Within LDA, trigonal RbZnSbI6 in P312, #149 is found to have a mean electron effective mass of 1.18 m_e. Within r2SCAN, triclinic Al4Se3SH4 in P1, #1 (remark: doubtful) is found to have a mean electron effective mass of 0.81 m_e. Within TM, orthorhombic ordered Mg0.25Zn0.75F2 in Immm, #71 is found to have a mean electron effective mass of 0.46 m_e. orthorhombic BaLuAgSe3 in Cmcm, #63 was studied in GAM, where its mean electron effective mass equals 0.63 m_e. Within EV93, trigonal ordered ZnS0.375Se0.125Te0.5 in P3m1, #156 is found to have a mean electron effective mass of 0.19 m_e. monoclinic Ba3Sr3P3I2Cl in Cm, #8 was studied in r2SCAN (remark: doubtful), where its mean electron effective mass equals 0.48 m_e. monoclinic Y3AlGeO8 in Cm, #8 was studied in PBEsol, where its mean electron effective mass equals 0.47 m_e. RbLiZnTe2 in P3m1 was studied in LDA, where its mean electron effective mass equals 0.11 m_e. Within r2SCAN, monoclinic Ag2AuGaF6 in C2/m, #12 (remark: doubtful: two programs disagree under PBEsol) is found to have a mean electron effective mass of 0.94 m_e. Within PBEsol, rhombohedral Na2CuRhCl6 in R3, #146 is found to have a mean electron effective mass of 1.78 m_e. Al5PAs2Sb2 in Imm2 was studied in vdW-DF2, where its mean electron effective mass equals 0.16 m_e. cubic TiMnRhSn in F-43m, #216 was studied in HSE06, where its mean electron effective mass equals 1.85 m_e. Hf2Se4I3Br in P1 was studied in HSE06+D3(BJ), where its mean electron effective mass equals 0.63 m_e. tetragonal ordered Cd0.5Zn0.5Se0.25Te0.75 in P-4m2, #115 was studied in PBEsol, where its mean electron effective mass equals 0.06 m_e. Within r2SCAN, CdAlGeN3 in P21 is found to have a mean electron effective mass of 0.24 m_e. Within PBEsol, orthorhombic Ba2GeSe4 in Ama2, #40 is found to have a mean electron effective mass of 0.45 m_e.